rev-vdW-DF2 run on ordered W0.5Mo0.5Te2 (Pmn21), freestanding sheet, 1L nanosheet (remark: doubtful: it includes the strain energy of another functional's geometry) finished: formation energy = 0.0 eV/atom
GGA-PBE run on PtAl4 (I4/m), (110) surface, 8.8 Å film (remark: doubtful: it includes the strain energy of another functional's geometry) finished: surface energy γ = 0.6 J/m2
PET-OMAD-S (machine-learned potential) run on Al4P2AsSb (R3m) finished: formation energy = -0.4 eV/atom
PET-OMat-S (machine-learned potential) run on SnGe2Si9 (Cm) finished: incompressibility = 76 GPa
PET-OMat-S+D3(BJ) (machine-learned potential) run on ordered In0.75Ga0.25Se (Pm) finished: average volume per atom = 28 Å3/atom
r²SCAN run on TiTaGe2Si2 (F222), (110) surface, 8.4 Å film finished: work function = 4.2 eV
GGA-PBEsol run on ordered CoGe0.25Si0.75 (R3), neutral Si-on-Ge antisite (Si_Ge), 32-site supercell, all Δμ = 0 relative to the elemental phases finished: E_form = -0.9 eV
GGA-PBE run on ordered K0.5Li0.5AuS(0 1 0) (Amm2), 8.8 Å thin film (remark: doubtful: the cells may differ in a second way, such as a distortion that only some of them made, so their differences needn't come from the stated change) finished: calculated band-gap energy = 1.9 eV
PET-MAD-S 1.6 (machine-learned potential) run on ordered Ge1.5SnSi0.5N4 (Pm) finished: formation energy = -0.2 eV/atom
GGA-PBE run on WMoGe2Si2 (P4mm), (110) surface, 7.0 Å film finished: work function = 4.3 eV
LDA run on TaWS4 (Pm), freestanding sheet, 1L nanosheet finished: calculated band-gap energy = 0.0 eV
PET-MAD-S 1.6 (machine-learned potential) run on ordered Na0.5Li0.5AgCl2 (Pmm2), Cd on the Li site (Cd_Li), 1 in every 4 substituted finished: substitution energy E_sub = 2.6 eV